At the TASK level, substitutional C on the Si site with added H near the SiO2/4H-SiC{0001} interface (3.8 Å inside 4H-SiC from interface 2, SiO2/4H-SiC on the (000-1) C face) (remark: one site in one model; shallow levels aren't counted; the passivant doesn't stay bonded at the defect) shows a stable charge with the Fermi level at the VBM of 4H-SiC of 1 e and a stable charge with the Fermi level at the CBM of 4H-SiC of -1 e.